First-principles data

According to rev-vdW-DF2 on r²SCAN+rVV10 geometries, the reaction In-O + HF → In-F + H-O of one molecule with one In-O bond in In2O3 in non-crystalline form (at one 2.24 Å bond picked for a low transition state, with the attacked In bonded to 5 O, and the leaving O to 4 In at angles of 97°, 101° and 135° to the bond) (remark: the same calculation in r2SCAN+rVV10 missed its lab check on reaction energies; a learned potential made the glass; other bonds change too; the search is unsure in glasses with a metal; the molecule falls apart with no barrier) has an energy of the product minus that of the free molecule plus the empty glass of -0.33 eV.
According to r²SCAN+rVV10//rev-vdW-DF2, conversion of surface-bound cyclo[C(C(C)(CH2))CCHC(CH3)(O)CHCH] to cyclo[C(C(C)(CH2))CCC(CH3)(O)CHCH] by O adatoms, with OH* as co-product, on Ru(10-11) (remark: not checked against measurements) has a reaction energy at infinite separation of the adsorbed species of 0.45 eV.
At the rev-vdW-DF2 level, the reaction NbCl4* → NbCl3* + Cl* on Si-terminated NbSi2(10-12) (remark: this method puts whole depositions too far uphill; the surface itself rearranges) shows a reaction energy at infinite separation of the adsorbed species of -0.73 eV.
At the r²SCAN+rVV10 level, the reaction Ta(NMe2)5 → Ta(NMe2)4* + NMe2* (Ta(NMe2)5 = pentakis(dimethylamido)tantalum) at a full inhibitor layer of acetylacetone (enol) (bound by Hacac → C5H7O2* + ½ H2; 2.7 per nm²), less one molecule per cell, on bare copper(111) (1.48 nm² cell) (remark: not checked against measurements; the inhibitors move aside, over an unknown barrier) shows an adsorbed-product state energy with respect to the isolated reactants of 0.66 eV.